First-principles data

hafnium(III) nitride (Fm-3m, no. 225) (under (001)[110] shear, all other stress components relaxed) was studied in r2SCAN, where its Hf-N bond length (most elongated bond of this type) under a shear strain of 17.5% equals 2.315 Å, its Hf-N bond length (most elongated bond of this type) under a shear strain of 21% equals 2.344 Å, its Hf-N bond length (most elongated bond of this type) under a shear strain of 24.5% equals 2.383 Å, its Hf-N bond length (most elongated bond of this type) under a shear strain of 28% equals 2.435 Å and its Hf-N bond length (most elongated bond of this type) under a shear strain of 31.5% equals 2.501 Å.